At the HSEsol level, Mo1 Zn4 Zr1 in No. 216 shows a lowest zone-center optical phonon frequency (negative if imaginary) of 100.6 cm^-1.
According to PET-OMat-S (machine-learned potential), MgAg2GeS4 in P-42m has a lowest zone-center optical phonon frequency (negative if imaginary) of 30.36 cm^-1.
At the DFT (PBEsol) level, 2H-SiC in P63mc (+1.5% shear strain between [1-100] and [0001]) shows a lowest zone-center optical phonon frequency (negative if imaginary) of 253.2 cm^-1, a κ_l,avg (300 K) of 489.5 W m-1 K-1, a 300 K lattice thermal conductivity (LTC) transverse to the c axis of 510.4 W m-1 K-1, a lattice thermal conductivity κ_L along c at 300 K of 447.6 W m-1 K-1 and a mean phonon thermal conductivity κ_ph at 300 K, excluding phonon-isotope scattering of 553.5 W m-1 K-1. Measurements on SiC (6H, P63mc) find a thermal conductivity of 4.9 W/(cm K), or 490 W/(m K) (single crystal, in the basal plane, 300 K, n-type, N impurity 1e17 per cm3, longitudinal heat flow). Measurements on unstrained SiC (4H, P63mc) find a thermal conductivity of 345 W/(m K) (single crystal, along c, 300 K, semi-insulating). Measurements on unstrained SiC (phase not stated) find a thermal conductivity of 4.9 W/(cm K) (approximate).
According to DFT (r2SCAN), thorium nitride fluoride in No. 166 ((0001) biaxial strain, ε_∥ = +2.25%, ε_⊥ = 0) has a lowest zone-center optical phonon frequency (negative if imaginary) of 93.39 cm^-1.